Calculated properties

With DFT (r2SCAN), we obtain for Ca3Pt8Ga (R3m) a permittivity at 633 nm (ε1) of 0.90 and a permittivity at 633 nm (ε2) of 23.
Calculations on Ta4FeCu (P4/mcc) with DFT (r2SCAN) yield a magnetic moment of 0.0 μB/atom.
Calculations on Hf2ZrN4 (Cmcm) with DFT (r2SCAN) yield a mean Bader basin volume (Hf) of 10.2 Å³, a mean Bader basin volume (Zr) of 11.0 Å³ and a mean Bader basin volume (N) of 13.1 Å³.
With r2SCAN+rVV10, we obtain for TiNbS4 (C2/m) an interband ε2 (3 eV) of 3.5 and an interband ε2 (5 eV) of 10.
With DFT (r2SCAN), we obtain for CoRhIr (P3m1) a mean Bader basin volume (Co) of 10.4 Å³, a mean Bader basin volume (Rh) of 13.9 Å³ and a mean Bader basin volume (Ir) of 15.0 Å³.
Calculations on HfZr4TiSi4 (P4/m) with DFT (r2SCAN) yield a mean Bader charge (Hf) of 0.90 e, a mean Bader charge (Zr) of 1.25 e, a mean Bader charge (Ti) of 0.89 e and a mean Bader charge (Si) of -1.69 e.
With DFT (r2SCAN), we obtain for Ni2CoAl (I4/mmm) a resistivity times mean free path along worst axis of 12.2 ×10⁻¹⁶ Ω m² and a spin polarisation of current of 69 %.
With r2SCAN+SOC, we obtain for Tl2HfCl4F2 (C2/m) a valence spin splitting of 0.00 meV, a valence spin splitting coefficient α of 0.00 eV Å, a conduction spin splitting of 0.00 meV and a conduction spin splitting coefficient α of 0.00 eV Å.
With DFT (r2SCAN), we obtain for Ca2Pt2Si (C2/c) a mean Bader basin volume (Ca) of 13.8 Å³, a mean Bader basin volume (Pt) of 28.4 Å³ and a mean Bader basin volume (Si) of 19.0 Å³.
Calculations on SrAgAl3 (I4mm) with DFT (r2SCAN) yield a mean Bader basin volume (Sr) of 19.3 Å³, a mean Bader basin volume (Ag) of 31.0 Å³ and a mean Bader basin volume (Al) of 19.6 Å³.
With r2SCAN+rVV10, we obtain for Cs2SiTe2Se (C2/m) a band centre from the valence band top (filled shells, Te 5p) of -1.01 eV, an electrons per atom (filled shells, Se 4p) of 4.6 and a band centre from the valence band top (filled shells, Se 4p) of -2.69 eV.
Calculations on BiSbO4 (P21/c) with DFT (r2SCAN) yield an electron density of states mass of 0.39 m_e, an effective density of conduction states at 300 K of 6.2e+18 per cm³, a distance to the next conduction band of 1.06 eV, a hole mass of 1.2 m_e, a hole density of states mass of 1.9 m_e and an effective density of valence states at 300 K of 6.7e+19 per cm³.